* Ti5Pd (space group P4/mmm): PBEsol average volume per atom 16 Å³/atom